Formula & System & Method & Remark & Share of sites whose stable charge is +1 [%] \\
\hline
H_i in a-In-Ga-Sn-O (In:Ga:Sn = 1:1:1) & 12 sampled sites that can trap electrons, Fermi level at the conduction band minimum & HSE06 & a learned potential made the glass; not checked against measurements & 100 \\